Computed values

## Hf2AgCd [P4mm], +1.5% biaxial strain in the (001) plane
PW91 results
volume per atom: 21.1 A^3/atom

## hexagonal WPF [P-6m2, No. 187]
vdW-DF results
D(E) averaged from about 0.2 eV below to about 0.2 eV above EF: 1.007 states/eV per atom